rhombohedral GaSi3C3N (R3m)
functional: r2SCAN's bands and phonons, by Fröhlich's formula
larger of the electron and hole Fröhlich coupling constants, using r2SCAN phonons: 0.7

calcium-ferrite-type Ga2CaO4 (Pnma)
functional: r2SCAN's bands and phonons, by Fröhlich's formula
larger of the electron and hole Fröhlich coupling constants, using r2SCAN phonons: 4.9

cubic Y2Lu2C3 (I213)
functional: r2SCAN's bands and phonons, by Fröhlich's formula
larger of the electron and hole Fröhlich coupling constants, using r2SCAN phonons: 0.6

orthorhombic CuYBaSe3 (Cmcm)
functional: r2SCAN's bands and phonons, by Fröhlich's formula
larger of the electron and hole Fröhlich coupling constants, using r2SCAN phonons: 1.7